Simulation summary

Crystal, Space group, System, Theory, Remark, Theoretical bandgap energy [eV], experimental value
tetragonal GeZrSi2O8, "I-4m2, #119", -, DFT (PBE), -, 1.3, -
Ga3P2As, P3m1, on the lattice of In3P2As, r²SCAN+rVV10, -, 0.0, -
tetragonal SrTi2SnO6, "P4/mmm, #123", P = 4.5 GPa, hybrid DFT (HSE06), -, 2.5, -
trigonal TaReS2Te2, "P3m1, #156", -, optB88-vdW, -, 0.0, -
orthorhombic YAl2N3, "Cmc21, #36", "uniaxial [010] strain of +2%, laterally clamped", HSE06@PBE, -, 3.7, -
SrZrN2, R-3m, -, PBE0@PBE, -, 1.8, -
SnPbSeTe, P21/m, -2.4% biaxial strain in the (100) plane, LDA (VWN), -, 0.0, -
cubic ordered InSb0.25P0.75, "P-43m, #215", +1.5% equibiaxial strain in (001), DFT-LDA, -, 0.0, -
tetragonal SnMgS2, "I4mm, #107", -, LDA+SOC, -, 1.1, -
monoclinic TaMo5N6, "C2/m, #12", uniaxial strain ε = +1.2% along [010], DFT (PBE), -, 0.0, -
cubic ordered InP0.25As0.75, "P-43m, #215", uniaxial strain ε = -0.8% along [111], hybrid DFT (HSE06), -, 0.4, -
monoclinic Zr4AgCu, "C2/m, #12", uniaxial strain ε = +0.75% along [010], DFT (r2SCAN), -, 0.0, -
SrCd2As2, P-3m1, +3% uniaxial strain along [1-100], r²SCANh, -, 1.1, -
PbS, -, isolated sheet, hybrid DFT (HSE06), -, 2.8, -
cubic CoHf2, "Fm-3m, #225", -, RPBE, -, 0.0, "CoHf2 (E9_3, Fd-3m): band gap 0 eV (a metal, no gap)"
alpha-CsSnI3, Pm-3m, -1.2% uniaxial strain along [111], WC, doubtful: the gap is so narrow that the bands may be crossed or inverted, 0.1, -